α-quartz O₂Si, As_O center by r²SCAN -> on-site magnetic moment of As in the +4 charge state, integrated over the PAW sphere 0.46 μB, on-site magnetic moment of As in the +2 charge state, integrated over the PAW sphere 0.44 μB, on-site magnetic moment of As in the 0 charge state, integrated over the PAW sphere 0.41 μB
cubic CaF₂, Asᵢ center by r²SCAN (remark: a lower state may be missing; the spin is unsure; this charge state isn't settled) -> on-site magnetic moment of As in the +4 charge state, integrated over the PAW sphere 0.30 μB, on-site magnetic moment of As in the +2 charge state, integrated over the PAW sphere 0.41 μB, on-site magnetic moment of As in the 0 charge state, integrated over the PAW sphere 0.41 μB, on-site magnetic moment of As in the -2 charge state, integrated over the PAW sphere 0.39 μB